| formula | case | functional | Wiberg index of the scissile Ti–N bond to the leaving group | intrinsic atomic orbital partial charge on the central titanium atom [e] | charge of the departing N atom in the intrinsic atomic orbital basis [e] |
|---|---|---|---|---|---|
| transition state in the aqueous cleavage of the Ti-N bond of Ti(NH2)3-NHTi(NH2)3 (a cluster model of a nitrogen-rich nitride of Ti) by HCl | 3 further explicit waters, etchant at 1 mol/L, its parts already together, direct path with no adduct; at this point: Ti-N breaks | ωB97M-V/SMD//B3LYP-D4 | 0.05 | 1.38 | -1.03 |